{"compound": "Σ5 (310)[001] symmetric tilt coincidence-site-lattice boundary in CsCl-type RuAl with Cl occupying the Al site", "system": "solute on the Al site 0.7 Å away from the interface plane, boundary area of 0.84 nm² per solute atom", "method": "DFT (r2SCAN)", "remark": "not checked against measurements", "segregation energy from a substitutional site in bulk RuAl (negative if bound) [eV]": -0.77}